First-principles data

Q: What does HSE06+BSE give for yttrium orthoscandate in R32?
A: The binding energy of the first direct exciton is 0.855 eV, the E_opt (first bright exciton) is 5.406 eV and the real part of the complex refractive index at 589 nm with excitonic effects is 2.104.

Task: estimate the HSE06+BSE result for GeClBr in Pnma.
Answer: binding energy of the first direct exciton 0.510 eV and real part of the complex refractive index at 589 nm with excitonic effects 2.543